{"formula": "lithium ruthenium oxide (LiRuO3)", "sg": "Pnma", "case": "(001) facet, film thickness 7.5 Å", "xc": "PBEsol", "surface energy [J/m²]": 1.15}
{"formula": "K-Na-Bi compound K3Na3Bi2", "sg": "P3m1", "case": "(11-20) facet, film thickness 5.6 Å", "xc": "HSEsol", "remark": "doubtful: it includes the strain energy of another functional's geometry", "surface energy [J/m²]": 0.23}
{"formula": "Ba-Pt-Ga compound Ba2PtGa", "sg": "R3m", "case": "(11-20) facet, film thickness 6.7 Å", "xc": "r2SCAN+D3(BJ)-ATM", "surface energy [J/m²]": 0.61}
{"formula": "cesium peroxide (CsO)", "sg": "Cmce", "case": "(110) facet, film thickness 8.0 Å", "xc": "LDA", "remark": "doubtful: it includes the strain energy of another functional's geometry", "surface energy [J/m²]": 0.37}
{"formula": "(001) Cu1 P1 Se1 surface", "sg": "Pnma", "case": "film thickness 8.0 Å", "xc": "PBEsol", "surface energy [J/m²]": 1.13}
{"formula": "Ti3Ir", "sg": "Fm-3m", "case": "(110) surface, 4.4 Å film", "xc": "HSE06", "remark": "doubtful: it includes the strain energy of another functional's geometry", "surface energy [J/m²]": 1.95}
{"formula": "MoFe2B4", "sg": "Immm", "case": "(001) surface, 18.8 Å film", "xc": "PET-OMat-S (machine-learned potential)", "surface energy [J/m²]": 2.40}
{"formula": "Ti-Cu-Zn compound Ti4CuZn", "sg": "P4/mmm", "case": "(110) facet, film thickness 6.2 Å", "xc": "r²SCAN", "surface energy [J/m²]": 2.14}